First-principles data

At the DFT-r2SCAN level, ScMgNi (Cmcm) shows a maximum ρλ over the transport axes of 13.9 ×10⁻¹⁶ Ω m². At the DFT-r2SCAN level, Ba2In4Ga3Sn (P-4m2) shows an ε″ (interband, 3 eV) of 15 and an ε″ (interband, 5 eV) of 4.6.